formula	system	functional	remark	result
reaction of RuF5 with CH3CH2OH to form Ru(CH3CH2O)F4 and HF in the gas phase	-	PW6B95-D3(BJ)//ωB97X-D3(BJ)	the same calculation in ωB97M-V missed its lab check on activation energies; the saddle lies below the separated products	activation enthalpy at 298 K (from separated reactants, quartet path) -89.5 kJ/mol
OH-terminated amorphous Ta2O5 (4.7 OH nm⁻²)	adsorbed product of the step O-H* + O-Ta(NtBu)(NEt2)2* → (O)2Ta(NtBu)(NEt2)* + HNEt2 (earlier: Ta(NtBu)(NEt2)3 binds at O-H and loses NEt2 as HNEt2), adsorption density 0.79 nm⁻²	r²SCAN on r²SCAN+rVV10 geometries	one small patch, and a learned potential made the glass; the surface is metastable, as it has a lower form; the product may have lower forms	shift of the vacuum level by the adsorbate (relative to the adsorbate-free surface) 0.23 eV
amorphous In-Ga oxide (In:Ga = 2:1)	O atom (bonded to 2 In and 1 Ga at 1.85 to 2.18 Å), defect-free, quenched sample 5	DFT (r2SCAN)	such values missed their lab check; a learned potential made the glass	quadrupole coupling C_Q of ¹⁷O 4.69 MHz; field-gradient asymmetry η 0.49
gas-phase silylation reaction RuCl4 + SiH2Cl2 → Ru(SiHCl2)Cl3 + HCl	-	ωB97M-V//ωB97X-D3(BJ)	not checked against measurements; a ground state's spin is unsure; part of the path wasn't followed, so the barrier may be higher	activation enthalpy at 298 K (from separated reactants, singlet path) 83.1 kJ/mol
gas-phase dissociative electron attachment e⁻ + S(NHMe)(NEtMe) → S(NEtMe)⁻ + NHMe	-	r²SCAN-D4//ωB97X-D3(BJ)	not checked against measurements	thermochemical threshold energy at 0 K 0.88 eV
bilayer of a-Al2O3 on top of a-InGaZn4O7	Zn atom (bonded to 3 O at 1.94 to 2.05 Å and 1 N at 2.21 Å; bonded to the added N; 0.3 Å into the amorphous InGaZn4O7 from the interface) at an O vacancy with 2 N in place of 2 O beside it (charge +5; spin moment 1 μB; 0.9 Å into the amorphous Al2O3 from the interface) in a stack	HSE06 ΔSCF	atoms' shifts narrowly missed their lab check; one small model of the interface; the mean of any spin-split line; includes a wider rearrangement of the stack; atoms move off their sites	core-level Zn 2p binding-energy shift (relative to the mean line inside the amorphous InGaZn4O7 without the defect) 1.72 eV
neutral complex [Cu(C6H8N3O2)(H2O)] in water	distorted trigonal planar, singlet, ligand bound by 1 amine N and 1 ring N, protonated at ring N; ligand, in any protonation state: L-histidinate	B3LYP-D4/C-PCM with no outer waters	-	bond length from Cu to the ligand's ring N 1.959 Å; bond length from Cu to the ligand's amine N 2.104 Å; bond length from Cu to water 2.034 Å
the aqueous cleavage of the Al-N bond of Al(OH)2(H2O)-NHAl(OH)2(H2O) (a cluster model of AlN) by H2PO4⁻	3 further explicit waters, etchant at 1 mol/L, a path on which the metal first binds the new group	LC-ωPBE-D3(BJ)/SMD//B3LYP-D4	this method missed its lab check; includes the metal's uptake of water; the metal may hold too few waters; forms with a further bridge, which can be much lower, were left out	Gibbs energy of the first transition state relative to the separated reactants (Al-O forms, 25 °C) -2.4 kJ/mol; Gibbs energy of the product complex relative to the separated reactants (25 °C) -86.5 kJ/mol
tin on the silicon site near the Si4O5N2/silicon(001) interface	site with 1 N and 3 O neighbors in amorphous Si4O5N2, 1.2 Å away from interface 2	DFT (r2SCAN)	one site in one model; shallow levels aren't counted; includes a wider rearrangement of the stack	stable charge across the gap of Si 0.00 e
non-crystalline Si2N2O with functional groups at areal densities of 1.7 nm⁻² (NH2), 3.4 nm⁻² (OH) and 3.4 nm⁻² (NH)	etch step (*NH)(*O)SiF2 + HF(g) → (*NH)SiF3 + *OH (HF breaking the Si-O back bond; once the site has reacted with 1 HF), at the Si initially bonded to F at 1.58 and 1.60 Å, O at 1.62 Å and N at 1.68 Å, breaking its 1.62 Å bond, 1.18 nm² cell	HSE06-D3(BJ)//r²SCAN+rVV10	not checked against measurements; one patch of a glass that a learned potential made; one site of one small amorphous model; the surface is metastable, as it has a lower form	adsorption energy before reaction (negative if bound) -0.96 eV; reaction energy (from the separated reactants to the product, at the best site found) -0.67 eV
HfSSe over ZrS2 (Se, Hf and S planes from the bottom up) at the AbC AbC/AbC BcA midpoint stacking	stacking notation starts at the bottom, capitals mark anions, common in-plane lattice imposed on the layers	optB86b-vdW	not checked against measurements	electrostatic potential step (vacuum above minus below) 59.9 mV
antipolar Pbca phase of Hf0.5Zr0.5O2 with 3.12% cation-site Y and 1.56% anion-site H substitution	fully relaxed, single Zr16Hf15YO63H SQS	DFT (r2SCAN)	not checked against measurements	shortest edge of the pseudocubic cell 5.034 Å; middle edge of the pseudocubic cell 5.091 Å; longest edge of the pseudocubic cell 5.253 Å